An O atom (bonded to 1 In and 3 Zn; to 1 In and 4 Zn without the defect; 3.40 Å from the defect) at an O vacancy holding one H (charge -1; as H on metal; the missing O was bonded to 4 Zn; nearest metals Zn at 1.3 Å, Zn at 1.7 Å, Zn at 1.7 Å, Zn at 2.8 Å and In at 3.3 Å) in amorphous In-Zn oxide (In:Zn = 1:3) was studied in r²SCAN (remark: not checked against measurements; a learned potential made the glass; it may ionize in a larger cell; metals trap two of the electrons, and in HSE06 such forms are almost never as stable as charge +1; includes a lasting rearrangement of the glass; without the cell's charged background, about 0.2 eV higher per unit of positive charge; with the core hole its sign may differ), where its initial-state O 1s binding-energy shift (relative to its element's mean in the defect-free film) equals -0.10 eV and its initial-state O 1s binding-energy shift (relative to the same atom without the defect) equals -0.45 eV. An O atom (bonded to 2 In, 1 Ga and 1 Zn; 3.62 Å from the defect) at interstitial H (charge -1; as a hydroxyl; nearest metals Zn at 2.5 Å, Ga at 2.5 Å, In at 2.8 Å, Zn at 2.8 Å and In at 3.0 Å) in amorphous In-Ga-Zn oxide (In:Ga:Zn = 2:2:1) was studied in r²SCAN (remark: not checked against measurements; a learned potential made the glass; metals trap two of the electrons, and in HSE06 such forms are almost never as stable as charge +1; without the cell's charged background, about 0.2 eV higher per unit of positive charge; with the core hole its sign may differ), where its initial-state O 1s binding-energy shift (relative to its element's mean in the defect-free film) equals -0.26 eV and its initial-state O 1s binding-energy shift (relative to the same atom without the defect) equals -0.09 eV. Within r²SCAN, an O atom (bonded to 1 In, 2 Ga and 1 Zn; 3.01 Å from the defect) at an O vacancy holding one H (charge +1; as H on metal; the missing O was bonded to 1 Ga and 3 Zn; nearest metals Ga at 1.7 Å, Zn at 1.9 Å, Zn at 2.5 Å, Zn at 2.6 Å and Zn at 3.2 Å) in amorphous oxide with a metal composition of In:Ga:Zn = 1:1:4 (remark: not checked against measurements; a learned potential made the glass; includes a lasting rearrangement of the glass; without the cell's charged background, about 0.2 eV higher per unit of positive charge; with the core hole its sign may differ) is found to have an initial-state O 1s binding-energy shift (relative to its element's mean in the defect-free film) of 0.08 eV and an initial-state O 1s binding-energy shift (relative to the same atom without the defect) of -0.19 eV. Within r²SCAN, an O atom (bonded to 2 In, 1 Ga and 1 Zn; to 1 In, 1 Ga and 2 Zn without the defect; 3.37 Å from the defect) at an O vacancy (charge +2; the missing O was bonded to 1 In, 1 Ga and 2 Zn; nearest metals Zn at 1.8 Å, In at 2.1 Å, Zn at 2.5 Å, Ga at 2.7 Å and Zn at 3.1 Å) in amorphous oxide with a metal composition of In:Ga:Zn = 2:1:3 (remark: not checked against measurements; a learned potential made the glass; includes a lasting rearrangement of the glass; without the cell's charged background, about 0.2 eV higher per unit of positive charge; with the core hole its sign may differ) is found to have an initial-state O 1s binding-energy shift (relative to its element's mean in the defect-free film) of 0.11 eV and an initial-state O 1s binding-energy shift (relative to the same atom without the defect) of -0.37 eV. Within r²SCAN, an O atom (bonded to 2 In, 1 Ga and 1 Zn; to 1 In, 1 Ga and 1 Zn without the defect; 3.42 Å from the defect) at an O vacancy holding one H (charge -1; as H on metal; the missing O was bonded to 1 In, 2 Ga and 1 Zn; nearest metals Zn at 1.5 Å, Ga at 1.8 Å, Ga at 2.1 Å, Zn at 2.6 Å and In at 3.6 Å) in amorphous In-Ga-Zn oxide (In:Ga:Zn = 2:3:1) (remark: not checked against measurements; a learned potential made the glass; metals trap two of the electrons, and in HSE06 such forms are almost never as stable as charge +1; without the cell's charged background, about 0.2 eV higher per unit of positive charge; with the core hole its sign may differ) is found to have an initial-state O 1s binding-energy shift (relative to its element's mean in the defect-free film) of 0.12 eV and an initial-state O 1s binding-energy shift (relative to the same atom without the defect) of 0.13 eV. An O atom (bonded to 3 Ga; 3.47 Å from the defect) at an O vacancy (charge +2; the missing O was bonded to 4 Ga; nearest metals Ga at 1.9 Å, Ga at 2.1 Å, Ga at 2.2 Å, Ga at 2.4 Å and Ga at 3.6 Å) in amorphous Ga-Zn oxide (Ga:Zn = 5:1) was studied in r²SCAN (remark: not checked against measurements; a learned potential made the glass; without the cell's charged background, about 0.2 eV higher per unit of positive charge; with the core hole its sign may differ), where its initial-state O 1s binding-energy shift (relative to its element's mean in the defect-free film) equals 0.30 eV and its initial-state O 1s binding-energy shift (relative to the same atom without the defect) equals 0.13 eV. An O atom (bonded to 4 In; 3.05 Å from the defect) at an O vacancy (charge +2; the missing O was bonded to 3 In; nearest metals In at 2.5 Å, In at 2.7 Å, In at 2.8 Å, In at 2.9 Å and In at 3.6 Å) in amorphous In<sub>2</sub>O<sub>3</sub> was studied in r²SCAN (remark: not checked against measurements; a learned potential made the glass; without the cell's charged background, about 0.2 eV higher per unit of positive charge; with the core hole its sign may differ), where its initial-state O 1s binding-energy shift (relative to its element's mean in the defect-free film) equals 0.47 eV and its initial-state O 1s binding-energy shift (relative to the same atom without the defect) equals -0.01 eV. An O atom (bonded to 3 Ga; 3.30 Å from the defect) at an O vacancy (charge +2; the missing O was bonded to 3 Ga; nearest metals Ga at 2.2 Å, Ga at 2.3 Å, Ga at 2.7 Å, Ga at 3.3 Å and Ga at 3.8 Å) in amorphous Ga<sub>2</sub>O<sub>3</sub> was studied in r²SCAN (remark: not checked against measurements; a learned potential made the glass; without the cell's charged background, about 0.2 eV higher per unit of positive charge; with the core hole its sign may differ), where its initial-state O 1s binding-energy shift (relative to its element's mean in the defect-free film) equals 0.38 eV and its initial-state O 1s binding-energy shift (relative to the same atom without the defect) equals 0.15 eV. An O atom (bonded to 2 In and 2 Zn; 3.15 Å from the defect) at interstitial H (charge -1; as H on metal; nearest metals Zn at 1.9 Å, In at 2.0 Å, In at 2.2 Å, Zn at 3.2 Å and Ga at 3.3 Å) in amorphous oxide with a metal composition of In:Ga:Zn = 5:1:6 was studied in r²SCAN (remark: not checked against measurements; a learned potential made the glass; usually not the lowest form at this charge; without the cell's charged background, about 0.2 eV higher per unit of positive charge; with the core hole its sign may differ), where its initial-state O 1s binding-energy shift (relative to its element's mean in the defect-free film) equals 0.25 eV and its initial-state O 1s binding-energy shift (relative to the same atom without the defect) equals 0.05 eV. Within r²SCAN, an O atom (bonded to 3 In; 2.91 Å from the defect) at an O vacancy (charge +2; the missing O was bonded to 2 In and 1 Ga; nearest metals In at 2.2 Å, Ga at 2.3 Å, In at 2.6 Å, In at 3.0 Å and Ga at 3.4 Å) in amorphous oxide with a metal composition of In:Ga:Zn = 3:2:1 (remark: not checked against measurements; a learned potential made the glass; without the cell's charged background, about 0.2 eV higher per unit of positive charge; with the core hole its sign may differ) is found to have an initial-state O 1s binding-energy shift (relative to its element's mean in the defect-free film) of -0.19 eV and an initial-state O 1s binding-energy shift (relative to the same atom without the defect) of 0.34 eV. Within r²SCAN, an O atom (bonded to 2 In, 1 Ga and 1 Zn; to 1 In, 1 Ga and 2 Zn without the defect; 3.54 Å from the defect) at an O vacancy (charge +2; the missing O was bonded to 2 In and 2 Zn; nearest metals In at 2.2 Å, In at 2.4 Å, Zn at 2.7 Å, Zn at 2.9 Å and Zn at 3.1 Å) in amorphous InGaZnO4 (cooled at 270 K/ps) (remark: not checked against measurements; a learned potential made the glass; without the cell's charged background, about 0.2 eV higher per unit of positive charge; with the core hole its sign may differ) is found to have an initial-state O 1s binding-energy shift (relative to its element's mean in the defect-free film) of 0.15 eV and an initial-state O 1s binding-energy shift (relative to the same atom without the defect) of 0.12 eV. An O atom (bonded to 3 Ga; 3.39 Å from the defect) at interstitial H (charge +1; as a hydroxyl; nearest metals Zn at 2.4 Å, Zn at 2.5 Å, Zn at 2.7 Å, Ga at 3.1 Å and Ga at 3.1 Å) in amorphous oxide with a metal composition of In:Ga:Zn = 1:2:1 was studied in r²SCAN (remark: not checked against measurements; a learned potential made the glass; without the cell's charged background, about 0.2 eV higher per unit of positive charge; with the core hole its sign may differ), where its initial-state O 1s binding-energy shift (relative to its element's mean in the defect-free film) equals 0.23 eV and its initial-state O 1s binding-energy shift (relative to the same atom without the defect) equals 0.05 eV. An O atom (bonded to 4 In; 3.81 Å from the defect) at interstitial H (charge +1; as a hydroxyl; nearest metals In at 2.6 Å, In at 2.7 Å, In at 2.8 Å, Ga at 2.9 Å and In at 3.5 Å) in amorphous In-Ga mixed oxide with a molar In-to-Ga ratio of 3:1 was studied in r²SCAN (remark: not checked against measurements; a learned potential made the glass; without the cell's charged background, about 0.2 eV higher per unit of positive charge; with the core hole its sign may differ), where its initial-state O 1s binding-energy shift (relative to its element's mean in the defect-free film) equals 0.08 eV and its initial-state O 1s binding-energy shift (relative to the same atom without the defect) equals 0.30 eV. Within r²SCAN, an O atom (bonded to 1 In and 3 Zn; to 1 In and 4 Zn without the defect; 2.72 Å from the defect) at an O vacancy holding two H (charge 0; as two H on metals; the missing O was bonded to 2 In, 1 Ga and 1 Zn; nearest metals In at 2.1 Å, In at 2.1 Å, Ga at 2.3 Å, Zn at 2.8 Å and Ga at 3.3 Å) in amorphous oxide with a metal composition of In:Ga:Zn = 3:1:2 (remark: not checked against measurements; a learned potential made the glass; includes a lasting rearrangement of the glass; with the core hole its sign may differ) is found to have an initial-state O 1s binding-energy shift (relative to its element's mean in the defect-free film) of -0.47 eV and an initial-state O 1s binding-energy shift (relative to the same atom without the defect) of -0.40 eV. An O atom (bonded to 4 In; 2.57 Å from the defect) at an O vacancy (charge +2; the missing O was bonded to 4 In; nearest metals In at 2.3 Å, In at 2.4 Å, In at 2.5 Å, In at 2.6 Å and In at 3.6 Å) in amorphous oxide with a metal composition of In:Ga:Zn = 3:1:1 was studied in r²SCAN (remark: not checked against measurements; a learned potential made the glass; without the cell's charged background, about 0.2 eV higher per unit of positive charge; with the core hole its sign may differ), where its initial-state O 1s binding-energy shift (relative to its element's mean in the defect-free film) equals 0.42 eV and its initial-state O 1s binding-energy shift (relative to the same atom without the defect) equals 0.55 eV. An O atom (bonded to 1 In and 2 Zn; to 1 In and 3 Zn without the defect; 3.20 Å from the defect) at interstitial H (charge -1; as a hydroxyl; nearest metals Zn at 2.4 Å, Zn at 2.5 Å, Zn at 2.6 Å, In at 2.8 Å and Zn at 3.1 Å) in amorphous oxide with a metal composition of In:Ga:Zn = 1:1:2 was studied in r²SCAN (remark: not checked against measurements; a learned potential made the glass; it may ionize in a larger cell; metals trap two of the electrons, and in HSE06 such forms are almost never as stable as charge +1; without the cell's charged background, about 0.2 eV higher per unit of positive charge; with the core hole its sign may differ), where its initial-state O 1s binding-energy shift (relative to its element's mean in the defect-free film) equals -1.00 eV and its initial-state O 1s binding-energy shift (relative to the same atom without the defect) equals -0.75 eV. An O atom (bonded to 4 Zn; 3.00 Å from the defect) at an O vacancy (charge +2; the missing O was bonded to 4 Zn; nearest metals Zn at 2.0 Å, Zn at 2.4 Å, Zn at 2.4 Å, Zn at 2.5 Å and Zn at 3.2 Å) in amorphous In-Zn mixed oxide with a molar In-to-Zn ratio of 1:5 was studied in r²SCAN (remark: not checked against measurements; a learned potential made the glass; includes a lasting rearrangement of the glass; without the cell's charged background, about 0.2 eV higher per unit of positive charge; with the core hole its sign may differ), where its initial-state O 1s binding-energy shift (relative to its element's mean in the defect-free film) equals 0.53 eV and its initial-state O 1s binding-energy shift (relative to the same atom without the defect) equals 0.51 eV. Within r²SCAN, an O atom (bonded to 4 In; 3.16 Å from the defect) at interstitial H (charge -1; as H on metal; nearest metals In at 1.8 Å, In at 2.2 Å, Zn at 2.4 Å, In at 2.5 Å and In at 3.1 Å) in amorphous In-Ga-Zn oxide (In:Ga:Zn = 4:2:3) (remark: not checked against measurements; a learned potential made the glass; usually not the lowest form at this charge; without the cell's charged background, about 0.2 eV higher per unit of positive charge; with the core hole its sign may differ) is found to have an initial-state O 1s binding-energy shift (relative to its element's mean in the defect-free film) of -0.02 eV and an initial-state O 1s binding-energy shift (relative to the same atom without the defect) of 0.08 eV. Within r²SCAN, an O atom (bonded to 2 In, 1 Ga and 1 Zn; 3.92 Å from the defect) at interstitial H (charge -1; as H on metal; nearest metals Zn at 1.8 Å, In at 1.8 Å, Zn at 3.0 Å, Ga at 3.0 Å and In at 3.0 Å) in amorphous oxide with a metal composition of In:Ga:Zn = 2:1:2 (remark: not checked against measurements; a learned potential made the glass; usually not the lowest form at this charge; includes a lasting rearrangement of the glass; without the cell's charged background, about 0.2 eV higher per unit of positive charge; with the core hole its sign may differ) is found to have an initial-state O 1s binding-energy shift (relative to its element's mean in the defect-free film) of -0.22 eV and an initial-state O 1s binding-energy shift (relative to the same atom without the defect) of 0.09 eV. An O atom (bonded to 2 In and 1 Ga; 3.63 Å from the defect) at an O vacancy holding two H (charge 0; as two H on metals; the missing O was bonded to 4 In; nearest metals In at 2.2 Å, In at 2.2 Å, In at 2.2 Å, In at 2.3 Å and In at 3.7 Å) in amorphous oxide with a metal composition of In:Ga:Zn = 4:1:1 was studied in r²SCAN (remark: not checked against measurements; a learned potential made the glass; includes a lasting rearrangement of the glass; with the core hole its sign may differ), where its initial-state O 1s binding-energy shift (relative to its element's mean in the defect-free film) equals -0.27 eV and its initial-state O 1s binding-energy shift (relative to the same atom without the defect) equals -0.03 eV. An O atom (bonded to 1 In, 1 Ga and 1 Zn; 2.86 Å from the defect) at interstitial H (charge +1; as a hydroxyl; nearest metals Zn at 2.4 Å, Zn at 2.5 Å, In at 2.6 Å, Ga at 2.6 Å and In at 2.7 Å) in amorphous oxide with a metal composition of In:Ga:Zn = 1:3:2 was studied in r²SCAN (remark: not checked against measurements; a learned potential made the glass; without the cell's charged background, about 0.2 eV higher per unit of positive charge; with the core hole its sign may differ), where its initial-state O 1s binding-energy shift (relative to its element's mean in the defect-free film) equals -0.49 eV and its initial-state O 1s binding-energy shift (relative to the same atom without the defect) equals 0.00 eV. An O atom (neighbours Ga at 1.87 Å (which has 5 O), Zn at 1.87 Å (3 O), Zn at 1.93 Å (4 O)) in amorphous Ga-Zn mixed oxide with a molar Ga-to-Zn ratio of 2:1 (quenched, defect-free, sample ID 2) was studied in r²SCAN (remark: not checked against measurements; a learned potential made the glass), where its initial-state O 1s binding-energy shift (relative to its element's mean in the defect-free film) equals -0.43 eV. An O atom (neighbours Zn at 2.04 Å (which has 5 O), In at 2.08 Å (5 O), In at 2.14 Å (6 O), Zn at 2.22 Å (5 O)) in amorphous In-Zn mixed oxide with a molar In-to-Zn ratio of 2:1 (quenched, defect-free, sample ID 1) was studied in r²SCAN (remark: not checked against measurements; a learned potential made the glass), where its initial-state O 1s binding-energy shift (relative to its element's mean in the defect-free film) equals -0.43 eV. An O atom (bonded to 1 Ga and 2 Zn; 3.22 Å from the defect) at an O vacancy (charge +2; the missing O was bonded to 2 Ga and 2 Zn; nearest metals Zn at 2.4 Å, Ga at 2.4 Å, Zn at 2.5 Å, Ga at 3.0 Å and Zn at 3.1 Å) in amorphous oxide with a metal composition of In:Ga:Zn = 1:3:6 was studied in r²SCAN (remark: not checked against measurements; a learned potential made the glass; without the cell's charged background, about 0.2 eV higher per unit of positive charge; with the core hole its sign may differ), where its initial-state O 1s binding-energy shift (relative to its element's mean in the defect-free film) equals -0.15 eV and its initial-state O 1s binding-energy shift (relative to the same atom without the defect) equals 0.10 eV.